formula & space group & method & mean bond length at the Ge site for 10-fold coordination [angstrom] & mean bond length at the Pb site for 10-fold coordination [angstrom] \\
\hline
ScTaPbGe3 & C2 & PBE & 2.971 & 2.982 \\